Simulation summary

LAK on r2SCAN geometries gives an O atom (bonded to 2 In and 1 Ga; 3.33 Å from the defect) at an O vacancy holding two H (charge +2; as one H on metal and a hydroxyl; the missing O was bonded to 3 In and 1 Ga; nearest metals In at 2.0 Å, In at 2.2 Å, Ga at 2.4 Å, In at 2.8 Å and In at 3.8 Å) in amorphous indium gallium oxide with an atomic In:Ga ratio of 1:1 (remark: such values missed their lab check; a learned potential made the glass) a quadrupole coupling C_Q of ¹⁷O of 4.36 MHz.

r2SCAN with semicore states gives an O atom (bonded to 3 Ga at 1.82 to 2.01 Å) in a-Ga2O3 (quenched sample no. 7, free of defects) (remark: such values missed their lab check; a learned potential made the glass) a quadrupole coupling C_Q of ¹⁷O of 6.27 MHz.

HSE06 on r2SCAN geometries gives an O atom (bonded to 1 In and 2 Ga; 3.28 Å from the defect) at interstitial H (charge +1; as a hydroxyl; nearest metals Zn at 2.5 Å, Ga at 2.6 Å, In at 2.6 Å, In at 2.7 Å and In at 2.7 Å) in amorphous In-Ga-Zn-O (In:Ga:Zn = 2:3:1) (remark: such values missed their lab check; a learned potential made the glass; the sign means little, as η is near 1) a quadrupole coupling C_Q of ¹⁷O of -5.53 MHz.

LAK on r2SCAN geometries gives an O atom (bonded to 2 In and 2 Zn; 3.59 Å from the defect) at interstitial H (charge +1; as a hydroxyl; nearest metals Zn at 2.4 Å, Ga at 2.6 Å, Zn at 2.6 Å, Zn at 2.7 Å and In at 2.8 Å) in amorphous In-Ga-Zn-O (In:Ga:Zn = 5:1:6) (remark: such values missed their lab check; a learned potential made the glass) a quadrupole coupling C_Q of ¹⁷O of 1.79 MHz.

HSE06 on r2SCAN geometries gives an O atom (bonded to 1 In, 1 Ga and 2 Zn; 3.95 Å from the defect) at an O vacancy (charge +2; the missing O was bonded to 1 In, 1 Ga and 2 Zn; nearest metals Zn at 2.1 Å, Zn at 2.3 Å, Ga at 2.3 Å, In at 2.6 Å and Ga at 2.9 Å) in amorphous In-Ga-Zn-O (In:Ga:Zn = 1:1:4) (remark: such values missed their lab check; a learned potential made the glass) a quadrupole coupling C_Q of ¹⁷O of -2.69 MHz.

r2SCAN with semicore states gives an O atom (bonded to 3 Ga and 1 Zn at 1.93 to 2.05 Å) in amorphous In-Ga-Zn-O (In:Ga:Zn = 1:4:1) (quenched sample no. 7, free of defects) (remark: such values missed their lab check; a learned potential made the glass; the sign means little, as η is near 1) a quadrupole coupling C_Q of ¹⁷O of 1.15 MHz.

HSE06 on r2SCAN geometries predicts that an O atom (bonded to 3 Ga; 3.48 Å from the defect) at an O vacancy holding two H (charge 0; as two H on metals; the missing O was bonded to 1 Ga and 3 Zn; nearest metals Zn at 1.7 Å, Zn at 2.0 Å, Ga at 2.3 Å, Zn at 2.9 Å and Ga at 3.2 Å) in amorphous In-Ga-Zn-O (In:Ga:Zn = 1:3:2) (remark: such values missed their lab check; a learned potential made the glass) has a quadrupole coupling C_Q of ¹⁷O of 5.90 MHz.

r2SCAN predicts that an O atom (bonded to 3 In and 1 Zn; 3.46 Å from the defect) at an O vacancy (charge +2; the missing O was bonded to 1 In and 3 Zn; nearest metals Zn at 1.8 Å, Zn at 2.0 Å, In at 2.7 Å, Zn at 2.7 Å and In at 3.3 Å) in amorphous indium zinc oxide with an atomic In:Zn ratio of 2:1 (remark: such values missed their lab check; a learned potential made the glass) has a quadrupole coupling C_Q of ¹⁷O of -3.40 MHz and a field-gradient asymmetry η of 0.56.

LAK on r2SCAN geometries predicts that an O atom (bonded to 2 Ga and 1 Zn at 1.85 to 1.90 Å) in amorphous In-Ga-Zn-O (In:Ga:Zn = 1:1:2) (quenched sample no. 7, free of defects) (remark: such values missed their lab check; a learned potential made the glass) has a quadrupole coupling C_Q of ¹⁷O of 5.02 MHz.

LAK on r2SCAN geometries gives an O atom (bonded to 3 In; 3.06 Å from the defect) at an O vacancy holding one H (charge +1; as H on metal; the missing O was bonded to 3 In and 1 Zn; nearest metals In at 2.1 Å, In at 2.2 Å, In at 2.6 Å, Zn at 3.3 Å and In at 3.4 Å) in amorphous indium zinc oxide with an atomic In:Zn ratio of 5:1 (remark: such values missed their lab check; a learned potential made the glass) a quadrupole coupling C_Q of ¹⁷O of 4.91 MHz.

r2SCAN gives an O atom (bonded to 2 In and 1 Ga; 2.56 Å from the defect) at an O vacancy holding two H (charge +2; as one H on metal and a hydroxyl; the missing O was bonded to 4 In; nearest metals In at 2.1 Å, In at 2.3 Å, In at 2.3 Å, In at 2.6 Å and Ga at 3.5 Å) in amorphous In-Ga-Zn-O (In:Ga:Zn = 3:1:2) (remark: such values missed their lab check; a learned potential made the glass) a quadrupole coupling C_Q of ¹⁷O of 5.26 MHz and a field-gradient asymmetry η of 0.47.

r2SCAN predicts that an O atom (bonded to 2 In and 2 Ga; 3.62 Å from the defect) at interstitial H (charge -1; as a hydroxyl; nearest metals In at 2.4 Å, Ga at 2.4 Å, In at 2.6 Å, In at 2.6 Å and In at 3.1 Å) in amorphous In-Ga oxide (In:Ga = 2:1) (remark: such values missed their lab check; a learned potential made the glass; metals trap two of the electrons, and in HSE06 such forms are almost never as stable as charge +1; includes a lasting rearrangement of the glass) has a quadrupole coupling C_Q of ¹⁷O of 3.22 MHz and a field-gradient asymmetry η of 0.83.

LAK on r2SCAN geometries gives an O atom (bonded to 2 Ga and 1 Zn at 1.85 to 1.99 Å) in amorphous gallium zinc oxide with an atomic Ga:Zn ratio of 2:1 (quenched sample no. 8, free of defects) (remark: such values missed their lab check; a learned potential made the glass; the sign means little, as η is near 1) a quadrupole coupling C_Q of ¹⁷O of -5.45 MHz.

r2SCAN predicts that an O atom (bonded to 1 In and 3 Zn; 3.09 Å from the defect) at interstitial H (charge +1; as a hydroxyl; nearest metals Zn at 2.4 Å, Zn at 2.4 Å, Zn at 2.6 Å, In at 2.6 Å and In at 2.9 Å) in amorphous indium zinc oxide with an atomic In:Zn ratio of 1:3 (remark: such values missed their lab check; a learned potential made the glass; the sign means little, as η is near 1) has a quadrupole coupling C_Q of ¹⁷O of 1.54 MHz and a field-gradient asymmetry η of 0.93.

HSE06 on r2SCAN geometries gives an O atom (bonded to 1 In and 2 Ga; 3.49 Å from the defect) at interstitial H (charge +1; as a hydroxyl; nearest metals Ga at 2.5 Å, Ga at 2.5 Å, In at 2.8 Å, In at 2.8 Å and Ga at 3.2 Å) in amorphous InGaZnO4 (remark: such values missed their lab check; a learned potential made the glass; includes a lasting rearrangement of the glass) a quadrupole coupling C_Q of ¹⁷O of 3.60 MHz.

LAK on r2SCAN geometries gives an O atom (bonded to 2 In and 1 Zn at 2.02 to 2.23 Å) in amorphous In-Ga-Zn-O (In:Ga:Zn = 2:1:3) (quenched sample no. 4, free of defects) (remark: such values missed their lab check; a learned potential made the glass) a quadrupole coupling C_Q of ¹⁷O of 4.17 MHz.